Calculations on Ca₃Au₂Zn₂Sb₄ (P3̄m1) (biaxially strained by -1.2% in the (0001) plane) with HSE06 yield a calculated band gap E_g of 0.0 eV. Calculations on Al7P2N3Sb2 (Cm) with PET-MAD-S 1.6 (machine-learned potential) yield a bulk modulus K of 102 GPa. With LDA, we obtain for Hf₃Zr₂NbN₆ (P3m1) a N(E) within ~0.4 eV of E_F of 0.290 states/eV per atom. Calculations on ScZrN (P6̄m2) with RPA@r2SCAN yield an E_f of -1.3 eV atom⁻¹. Calculations on CsKNa₂Te₂ (I4̄m2) with rSCAN yield a calculated band gap E_g of 2.5 eV. Calculations on epsilon-Bi₂O₃ ((001) biaxial strain, ε_∥ = -3.6%, ε_⊥ = 0) with LDA yield a calculated band gap E_g of 1.9 eV. In experiments on Bi2O3 (phase not stated), the band gap is 2.8 eV (n-type). With LDA, we obtain for K2PbSnGeS4 (Cm) (remark: doubtful: it includes the strain energy of another functional's geometry) an E_f of -0.9 eV atom⁻¹. Calculations on Fe₂CoNi₄ (Imm2) with PBEsol yield a volumetric mass density of 9.053 g/cm³, a ⟨d_NN⟩ of 2.452 Å, a lattice parameter a of 2.453 Å, a b of 3.499 Å, a lattice parameter c of 17.33 Å and an average nearest-neighbor distance at the 12-coordinate Co site of 2.463 Å. Calculations on Rh5Pt (P-62m) (on the lattice of Pd5Pt) with r²SCAN yield a calculated band gap E_g of 0.0 eV. Calculations on GaSeS (P1̄) with LDA yield a frequency of the lowest Γ-point optical mode (negative values denote imaginary frequencies) of 59.55 cm⁻¹. Calculations on Sc2GeO5 (C2/c) (+1% uniaxial strain along [010]) with SG4 yield a strain-induced change in total energy of 0.620 meV/atom and a uniaxial stress (tension positive) of 1.750 GPa. With HSE06, we obtain for DyIrAl2 (Cmcm) (on the lattice of DyNiAl2) a net magnetization of 1.4 μ_B/atom. Calculations on SPF₃ (Pnma) with SevenNet-0+D3(BJ) (machine-learned potential) (remark: doubtful: it relaxed to a cell whose proportions differ from the given one's by over 8%) yield a frequency of the lowest Γ-point optical mode (negative values denote imaginary frequencies) of 33.35 cm⁻¹. Calculations on PtNi3S6 (R32) with PET-OMat-S (machine-learned potential) yield an E_f of -0.3 eV atom⁻¹. With HSE06, we obtain for PbNi₂Br₆ (P3̄1m) an electron band mass of 1.79 m0. With HSE06, we obtain for InSbS₂ (R3m) (biaxially strained by +1.5% in the (0001) plane) a calculated lowest direct bandgap of 0.839 eV and a hole eff. mass (directional harmonic avg.) of 0.452 m0. With rev-vdW-DF2, we obtain for Ac₂SiI₂ (P3̄m1) (biaxially strained by +2% in the (0001) plane) a V/N of 42 Å³/atom. Calculations on InPSTe₂ (Imm2) with PBEsol yield a V/N of 25 Å³/atom. Calculations on CsRb₂ReO₄ (I4̄) with r2SCAN-L yield a V/N of 22 Å³/atom. With AM05, we obtain for PbZn₂O₃ (Immm) an electron band mass of 0.88 m0. Calculations on Ba2IrPtSe6 (Fm-3m) with HSE06 yield a calculated band gap E_g of 0.0 eV. With r²SCAN, we obtain for Ag2AsOF5 (Imm2) (+1% biaxial strain in the (001) plane) a median photon energy hν for optical transitions of 10.59 eV, a strain-induced change in total energy of 0.465 meV/atom and an average in-plane stress (σ_xx + σ_yy)/2 (tensile > 0) of 0.765 GPa. Calculations on In₂Ga₃P₄Sb (Cm) (+1.2% strain applied along the [010] axis) with PBEsol yield a V/N of 24 Å³/atom. With PBEsol, we obtain for WRu₂Zn (Fm3̄m) a N(E) within ~0.2 eV of E_F of 0.159 states/eV per atom, an average v_F of 4.982 10⁵ m/s, a Voigt–Reuss–Hill shear modulus of 120.4 GPa, a Young's modulus (Voigt–Reuss–Hill average) of 316.7 GPa, a c11 of 414.8 GPa and a c12 of 219.7 GPa.